According to GGA-PBEsol, Ir2CuAl4 (R-3m) (+1.5% biaxial strain in the (0001) plane) has a volume of 14.9 Å³/atom.

At the rVV10 level, CSe2 (#136) (under an applied pressure of 2 GPa) shows a mean electron effective mass of 0.63 m_e.

According to GGA-PBEsol, FeNi3S4 (#215) has a bulk modulus of 55 GPa.

At the r²SCAN level, ordered HgSe0.6Te0.4 (#44) (under an applied pressure of 2 GPa) shows a volume of 30.6 Å³/atom.

According to r²SCAN, V2Os (#164) has a volume of 13.5 Å³/atom.

At the r²SCAN level, KCdN3O6 (#146) shows a shear modulus (Hill average) of 13.01 GPa, a Young's modulus (Hill average) of 34.82 GPa, an elastic constant C11 of 52.17 GPa, an elastic constant C12 of 27.86 GPa and an elastic constant C13 of 29.44 GPa.

At the HSE level, TiFeN (#129) (collinear uudd ordering) shows a net magnetic moment of 0.03 μB/atom.

At the PET-MAD-S 1.6 (machine-learned potential) level, BaHfSe3 (#38) shows a lowest optical phonon at the zone centre (negative if imaginary) of 14.33 cm⁻¹.

According to r2SCAN+rVV10, Au4In (#74) (cell parameters taken from Pt4In) (remark: doubtful) has a density of states within about 0.2 eV of the Fermi level of 0.285 states/eV per atom.

At the r²SCAN level, YCrO3 (#62) (+0.8% uniaxial deformation along [100]) (remark: not the ground state) shows a net magnetic moment of 0.60 μB/atom.

According to r²SCAN, BaSr2Ti3O9 (#123) (under biaxial strain of +0.5% in the (100) plane) has a lattice constant c of 11.88 Å, a density of 5.387 g/cm³, a mean distance to the nearest neighbour of 2.128 Å, a shortest distance from Sr to its first shell of neighbours of 2.752 Å, a longest distance from Sr to its first shell of neighbours of 2.790 Å and a strain normal to the (100) plane of -0.322 %.

According to GGA-PBEsol, Zn4CoIr7 (#5) has a net magnetic moment of 0.18 μB/atom.